Benchmark for Rh2O3 (Pbca)

### Band gap
| source | value | notes |
|---|---|---|
| expt. | 1.2 eV | III |
| DD-RSH-CAM with spin-orbit coupling | 2.47 eV | calculated |
| HSE06 | 2.40 eV | calculated |
| DD-r²SCANH with spin-orbit coupling | 1.58 eV | calculated |
| r2SCAN | 0.94 eV | calculated |

### Density
| source | value | notes |
|---|---|---|
| expt. | 8.19 g/cm³ | III, orthorhombic, X-ray density, metastable at room temperature, X-ray diffraction |
| r2SCAN | 8.13 g/cm³ | calculated |